Simulation summary

Within MACE-MPA-0 (machine-learned potential), a neutral O vacancy (3-fold site) in HfZr2TiO8 in I-4 (24-atom cell, from the pure elements) is found to have an energy of formation of 5.41 eV.
Within PBE+D3(BJ), a neutral As vacancy (V_As) (next to 3 Ga and 1 In) in ordered In0.25Ga0.5Al0.25As in Pm (32-atom supercell, referenced to the pure elements) (remark: doubtful: it includes the strain energy of another functional's geometry) is found to have an energy of formation of 2.58 eV.
Within DFT (PBEsol), a neutral Nb vacancy (V_Nb) in WC-type niobium nitride (N-rich environment, 36 atoms per supercell) is found to have an energy of formation of 1.04 eV.
Within DFT (PBEsol), a neutral Cd vacancy (V_Cd) in CaCd2Sb2 in P-3m1 (30-atom supercell, referenced to the pure elements) is found to have an energy of formation of 1.12 eV.
A neutral Te-on-Bi antisite (Te_Bi) in SnBiSbTe4 in R3m (28-atom supercell, referenced to the pure elements) was studied in PET-MAD-S 1.6 (machine-learned potential) (remark: doubtful: it includes the strain energy of another functional's geometry), where its energy of formation equals 1.27 eV.
Within SCAN, a neutral Al-on-Ni antisite (Al_Ni) (site 2 of 2) in Ru3IrNi2Al6 in P4mm (24-atom supercell, referenced to the pure elements) (remark: doubtful: it includes the strain energy of another functional's geometry) is found to have an energy of formation of 1.20 eV.
Within PET-MAD-S 1.6 (machine-learned potential), a neutral Pt vacancy (V_Pt) (next to 4 Au and 8 Pt) in Pt5Au3 in I4/mmm (Au-rich environment, 32 atoms per supercell) is found to have an energy of formation of 1.40 eV.
A neutral Sn-on-C antisite (Sn_C) (site 5 of 5) in ordered Sn0.2Si0.8C in P3m1 (30-atom supercell, referenced to the pure elements) was studied in MACE-MPA-0 (machine-learned potential), where its energy of formation equals 6.52 eV.
Within DFT (r2SCAN), a neutral Cd-on-Zn antisite (site 2 of 2) in Mg2CdZnO4 in Cm (32-atom cell, from the pure elements) is found to have an energy of formation of 0.82 eV.
A neutral Si vacancy (site 5 of 6) in Ti2TaNbSi8 in Cm (24-atom cell, from the pure elements) was studied in DFT (r2SCAN) (remark: doubtful: it includes the strain energy of another functional's geometry), where its energy of formation equals -0.56 eV.
Within DFT (PBE), a neutral Ge vacancy (V_Ge) (next to 3 Ge and 1 Si) in Ge3Si11 in R3m (Ge-rich environment, 42 atoms per supercell) (remark: doubtful: it includes the strain energy of another functional's geometry) is found to have an energy of formation of 1.49 eV.
A neutral O interstitial in SiC in P3m1 (40-atom cell, from the pure elements) was studied in DFT (r2SCAN), where its energy of formation equals 1.23 eV.
A neutral O vacancy (V_O) (next to 2 Cd, 1 Mg and 1 Sn) in Mg2CdSnO4 in Pm (32-atom supercell, referenced to the pure elements) was studied in rev-vdW-DF2, where its energy of formation equals 3.80 eV.
A neutral Hf vacancy (V_Hf) in anatase hafnium oxide (Hf-rich environment, 30 atoms per supercell) was studied in MACE-MPA-0 (machine-learned potential), where its energy of formation equals 16.39 eV.
A neutral O vacancy (V_O) in spinel MgRh2O4 (28-atom supercell, referenced to the pure elements) was studied in DFT (PBEsol), where its energy of formation equals 3.09 eV.
Within DFT (PBE), a neutral O vacancy (site 1 of 4) in Mg4GeSiO8 in P3m1 (28-atom cell, from the pure elements) is found to have an energy of formation of 3.83 eV.
Within optB88-vdW, a neutral Te-on-Se antisite (Te_Se) (site 4 of 4) in ordered MoS0.75SeTe0.25 in Cm (24-atom supercell, referenced to the pure elements) is found to have an energy of formation of 0.74 eV.
Within DFT (PBE), a neutral Ge interstitial in Si4GeC3 in P-43m (32-atom cell, from the pure elements) (remark: doubtful: it includes the strain energy of another functional's geometry) is found to have an energy of formation of 3.64 eV.
A neutral interstitial H atom (H_i) in HfSiC2 in R3m (28-atom supercell, referenced to the pure elements) was studied in PET-OMAD-S+D3(BJ) (machine-learned potential), where its energy of formation equals -0.35 eV.
A neutral Si vacancy (site 6 of 6) in SiGe in Cm (36-atom cell, Ge-rich) was studied in PET-MAD-S 1.6 (machine-learned potential), where its energy of formation equals 3.66 eV.
A neutral Cr vacancy (V_Cr) in chromium nitride (CrN) in I4/mmm (Cr-rich environment, 32 atoms per supercell) was studied in MACE-MPA-0 (machine-learned potential), where its energy of formation equals 0.42 eV.
Within DFT (r2SCAN), a neutral Cu vacancy (V_Cu) (site 3 of 3) in AgCu7O4 in R-3m (24-atom supercell, referenced to the pure elements) is found to have an energy of formation of 0.78 eV.
Within vdW-DF-C09, a neutral Bi-on-Ge antisite in a sheet of GeBi2Te4 (under +1% of biaxial strain in its plane, 28-atom cell, from the pure elements) (remark: doubtful: it includes the strain energy of another functional's geometry) is found to have an energy of formation of 0.18 eV.
Within PET-OMat-S (machine-learned potential), a neutral C-on-N antisite (C_N) in Zr3CN in R3c (30-atom supercell, referenced to the pure elements) is found to have an energy of formation of 2.03 eV.